DFT results

compound & symmetry & system & functional & result \\
\hline
dititanium carbide & P$\bar{3}$m1 & neutral C self-interstitial (C$_{i}$), 27-atom simulation cell & rMS-RPBEl & density of electronic states g(E) within roughly 0.4 eV on either side of the Fermi level 0.662 states/eV per atom \\
Mg-Hf-Zr compound Mg$_2$Hf$_2$Zr & I4/mmm & - & r2SCAN meta-GGA & density of electronic states g(E) within roughly 0.4 eV on either side of the Fermi level 0.699 states/eV per atom \\
B6C & R-3m & - & r2SCAN+D3(BJ)-ATM & density of electronic states g(E) within roughly 0.4 eV on either side of the Fermi level 0.148 states/eV per atom \\
Fe5GaP & P4/mmm & - & GGA-PBEsol & density of electronic states g(E) within roughly 0.4 eV on either side of the Fermi level 0.817 states/eV per atom; spin polarization ratio near the Fermi energy -61.46 %; highest spin moment of any atom 2.340 μB \\